Computed values

AlPd2Sr (space group Pmmn, orthorhombic) by r²SCAN -> second-order elastic constant C44 17.8 GPa, second-order elastic constant C55 14.8 GPa, second-order elastic constant C66 36.3 GPa
NiCs2F5 (space group P4/mmm, tetragonal) by r²SCAN+U -> second-order elastic constant C11 43.7 GPa, second-order elastic constant C12 6.5 GPa, second-order elastic constant C13 18.9 GPa, second-order elastic constant C33 76.1 GPa, second-order elastic constant C44 17.5 GPa, second-order elastic constant C66 7.3 GPa
Mg2Pt3Ga2 (space group R-3m) by r²SCAN -> second-order elastic constant C11 242 GPa, second-order elastic constant C12 122 GPa, second-order elastic constant C13 78.3 GPa, second-order elastic constant C33 185 GPa, second-order elastic constant C44 65.3 GPa, second-order elastic constant C14 10.2 GPa
YScHg (space group P21/m) by r²SCAN -> second-order elastic constant C46 1.2 GPa